Task: estimate the PBE0-1/3 result for C2H6N10S2 in P-1.
Answer: theoretical direct gap Eg,dir 4.801 eV

Q: What does r²SCAN give for MgTcF6 in R-3 (at 10 GPa) (remark: doubtful: the average over energy may be far from the value at the Fermi level itself, and can even change the other way)?
A: The D(E) averaged from about 0.2 eV below to about 0.2 eV above EF is 1.890 states/eV per atom.